Simulation summary

PtPd2 (P-3m1), neutral Pt vacancy, 24-atom cell by r²SCAN (remark: doubtful) -> DOS near E_F (about ±0.4 eV) 1.433 states/eV per atom